First-principles data

La1 Sr1 in P-6m2, No. 187 was studied in DFT-PBEsol, where its C13 equals 8.54 GPa, its C33 equals 42.84 GPa and its C44 equals 10.60 GPa.
Within DFT-PBE, Li2TaNbO6 in R-3 is found to have a C13 of 96.97 GPa, a C33 of 276.4 GPa, a C44 of 110.8 GPa, a ν_VRH of 0.219, an isotropic aggregate VP of 6.819 km/s and a transverse acoustic velocity vT in polycrystalline form of 4.092 km/s.
C2 Nb1 Ta1 in P-6m2, No. 187 was studied in DFT-PBE, where its C13 equals 135.0 GPa, its C33 equals 710.1 GPa and its C44 equals 60.70 GPa.
Mo1 N2 W1 in P3m1, No. 156 was studied in DFT-PBEsol, where its C13 equals 249.0 GPa, its C33 equals 678.4 GPa and its C44 equals 50.14 GPa.
CoNiAl2 in I4/mmm was studied in DFT-PBE, where its C13 equals 148.4 GPa, its C33 equals 191.5 GPa, its C44 equals 126.6 GPa and its largest on-site spin moment equals 0.530 Bohr magnetons.
Within DFT-PBE, Li2NbBiO6 in R-3 is found to have a C13 of 84.00 GPa, a C33 of 191.0 GPa, a C44 of 86.12 GPa, a ν_VRH of 0.241, an isotropic aggregate VP of 6.070 km/s and a transverse acoustic velocity vT in polycrystalline form of 3.545 km/s.
Within DFT-PBE, Al1 N4 Sc1 Y2 in R-3m, No. 166 is found to have a C13 of 85.38 GPa, a C33 of 379.6 GPa and a C44 of 108.4 GPa.
Within DFT-PBEsol, Ta2RuCo in P4/mmm (remark: not the ground state) is found to have a C13 of 205.2 GPa, a C33 of 240.5 GPa, a C44 of 59.41 GPa and a largest on-site spin moment of 1.044 Bohr magnetons.
MgCd3Se2Te2 in P3m1 was studied in DFT-PBE, where its C13 equals 26.41 GPa, its C33 equals 65.38 GPa, its C44 equals 11.80 GPa, its ν_VRH equals 0.343, its isotropic aggregate VP equals 3.386 km/s and its transverse acoustic velocity vT in polycrystalline form equals 1.655 km/s.
Within DFT-PBEsol, Hf2CoAuSn2 in R3m is found to have a C13 of 89.49 GPa, a C33 of 238.2 GPa and a C44 of 73.40 GPa.
Within DFT-PBEsol, Au1 Cu1 Ti2 in P4mm, No. 99 is found to have a C13 of 126.4 GPa, a C33 of 228.3 GPa, a C44 of 97.31 GPa, a ν_VRH of 0.303, an isotropic aggregate VP of 5.039 km/s and a transverse acoustic velocity vT in polycrystalline form of 2.679 km/s.
Within DFT-PBE, Cu2 Mg1 Ti1 in P4/mmm, No. 123 is found to have a C13 of 73.75 GPa, a C33 of 129.3 GPa, a C44 of 56.62 GPa and a largest on-site spin moment of 0.340 Bohr magnetons.
Within DFT-PBE, Mg1 Pb1 Se1 Te1 in R3m, No. 160 is found to have a C13 of 32.15 GPa, a C33 of 70.45 GPa, a C44 of 27.11 GPa, a ν_VRH of 0.281, an isotropic aggregate VP of 3.442 km/s and a transverse acoustic velocity vT in polycrystalline form of 1.899 km/s.
Cd6S5Se in P3m1 was studied in DFT-PBEsol, where its C13 equals 44.02 GPa, its C33 equals 92.78 GPa, its C44 equals 14.41 GPa and its ν_VRH equals 0.372.
Within DFT-PBE, Al1 B4 Ga1 N6 in P3m1, No. 156 is found to have a C13 of 92.26 GPa, a C33 of 771.9 GPa, a C44 of 150.8 GPa, a ν_VRH of 0.217 and a Vickers hardness predicted by an empirical model of 28.57 GPa.
Al1 Ga1 In2 O6 in P-6m2, No. 187 was studied in DFT-PBEsol, where its C13 equals 135.9 GPa, its C33 equals 298.1 GPa and its C44 equals 101.9 GPa.